Calculated properties

[SG4] Si (space group Ia-3), at 4 GPa: minimum optical phonon frequency ω_min at the Γ point (imaginary modes negative) = 117.7 1/cm
[HSE06 hybrid DFT] ordered Na0.8Cs0.2I (space group Immm, no. 71): calculated band gap = 4.36 eV